Computed values

Crystal & Symmetry & System & Functional & Result \\
\hline
PbC4O4 & I41/amd & neutral O interstitial, 36-atom cell & rev-vdW-DF2 & computed energy separation between the highest filled and lowest empty states 0.632 eV \\
CsCoC4O4 & I-4 & N substituting for O, 1 in 16 & HSE06 & computed energy separation between the highest filled and lowest empty states 2.603 eV; total spin magnetic moment of the cell 1 μB; largest on-site spin moment 0.893 μB \\